Computed values

PET-OMat-S+D3(BJ) (machine-learned potential) gives the (010) gamma-Y2Si2O7 surface [P21/c] (d_slab = 16.2 Å) a surface energy γ of 1.22 J/m^2.
SevenNet-0 (machine-learned potential) gives the (010) TiTaW2 surface [Cmm2] (d_slab = 6.8 Å) a surface energy γ of 2.87 J/m^2.